Task: estimate the HSE06@PBE result for Ca₂CdMgO₁₂Si₄ (C2, No. 5).
Answer: calculated E_g 6.18 eV

Task: estimate the DFT (PBEsol) result for a (010)-oriented surface of CoCu₅Pt (Cm, No. 8) (6.5 Å slab).
Answer: electron work function 4.63 eV

Q: What does PET-MAD-S 1.6 (machine-learned potential) give for Al₂As₅Ga₂In (Cm, No. 8)?
A: The Debye temperature Θ_D from the average sound velocity is 320.9 K.

Task: estimate the DFT (PBEsol) result for a neutral Nd monovacancy in B₆Nd (Pm3̄m, No. 221) (28-atom simulation cell, B-rich chemical potentials) (remark: doubtful: the run may have ended in a false, metastable or unconverged electronic or spin state).
Answer: energy of formation 0.93 eV

Q: What does PW91 give for a (112̄0)-oriented surface of ordered Cd₀.₅Hg₀.₅S (P3m1, No. 156) (4.2 Å slab)?
A: The EA is 3.92 eV.

Task: estimate the PET-OMAD-S+D3(BJ) (machine-learned potential) result for a (112̄0)-oriented surface of 15R-SZn (7.7 Å slab).
Answer: E_surf 0.76 J/m2

Task: estimate the PET-MAD-S 1.6 (machine-learned potential) result for L12 Au₃Pt (Pm3̄m, No. 221).
Answer: atomic volume 17.1 Å³ per atom

Q: What does r2SCAN meta-GGA give for AlNbO₄ (I4̄m2, No. 119)?
A: The atomic volume is 11.4 Å³ per atom.

Q: What does DFT (PBE) give for ordered Ge₀.₇₅Si₀.₂₅O₂ (Pmmm, No. 47)?
A: The calculated E_g is 1.86 eV.

Task: estimate the r²SCAN+D3(BJ) result for a (111)-oriented surface of Th₃Y (Pm3̄m, No. 221) (5.7 Å slab).
Answer: E_surf 1.18 J/m2

Q: What does revPBE give for a (100)-oriented surface of IrRu (C2/m, No. 12) (17.5 Å slab)?
A: The density of states within about 0.2 eV of the Fermi energy is 1.053 states/eV per atom.

Task: estimate the r²SCAN+rVV10 result for a (100)-oriented surface of Ga₂MgSc₂ (P4/mbm, No. 127) (7.2 Å slab).
Answer: electron work function 3.74 eV

Q: What does DFT (PBEsol) give for a (112̄0)-oriented surface of ordered Mg₀.₇₅Zn₀.₂₅O (R3̄m, No. 166) (4.5 Å slab)?
A: The calculated E_g^dir is 0.671 eV.

Q: What does r²SCAN+rVV10 give for a nanosheet of HfPtSSe₃ (Pm, No. 6) (1L) (remark: doubtful: it includes the strain energy of another functional's geometry)?
A: The ΔH_f is -0.89 eV per atom.

Task: estimate the DFT (PBEsol) result for substitutional Ga on the Sn site (site 1 of 2) in ordered Sn₀.₇₅Ge₀.₂₅O₂ (Cmmm, No. 65) (1 in every 6 substituted).
Answer: substitution energy E_sub 1.36 eV

Task: estimate the r2SCAN meta-GGA result for a neutral interstitial O atom in Au₃Pd (I4/mmm, No. 139) (32-atom host supercell).
Answer: density of states within about 0.4 eV of the Fermi energy 0.321 states/eV per atom

Task: estimate the vdW-DF-C09 result for a neutral O monovacancy (site 4 of 8) in O₂Si (P1, No. 1) (24-atom simulation cell, Si-rich chemical potentials) (remark: doubtful: it includes the strain energy of another functional's geometry).
Answer: energy of formation 1.39 eV

Task: estimate the optB86b-vdW result for GaAl (R-3m) (remark: doubtful: it includes the strain energy of another functional's geometry).
Answer: ΔH_f 0.03 eV per atom

Task: estimate the DFT (PBE) result for substitutional Mn on the Ni site (site 1 of 2) in CoNi₃Si₈ (Pmmm, No. 47) (1 in every 6 substituted).
Answer: substitution energy E_sub 0.34 eV

Q: What does DFT-LDA give for a (001)-oriented surface of Sb₂Zn (Pa3̄, No. 205) (13.1 Å slab)?
A: The E_surf is 0.47 J/m2.

Q: What does r2SCAN meta-GGA give for a (100)-oriented surface of Cu₂Sb₂Sr (P4/nmm, No. 129) (4.5 Å slab)?
A: The density of states within about 0.2 eV of the Fermi energy is 0.424 states/eV per atom.

Q: What does DFT (PBEsol) give for a (010)-oriented surface of B₂FeNi (Amm2, No. 38) (8.6 Å slab)?
A: The electron work function is 4.79 eV.

Q: What does DFT (PBE) give for neutral antisite Al on the Ga sublattice (site 2 of 3) in ordered Ga₀.₅Al₀.₅N (P3m1, No. 156) (48-atom supercell, referenced to the pure elements)?
A: The energy of formation is -1.88 eV.

Task: estimate the PBEsol+D3 result for the (100) surface of Ga5P2As3 (Imm2) (5.9 Å film).
Answer: IP 5.23 eV